Task: estimate the HSE06 result for C4H4BrCsN2O3 (100) (P21/c) (top layer H, then H and O, from the bulk band edges).
Answer: conduction band minimum below the vacuum level 1.91 eV

Q: What does r2SCAN give for the (111) surface of β-brass (CuZn) (Pm-3m) (ending in Cu over Zn)?
A: The work function Φ is 4.38 eV.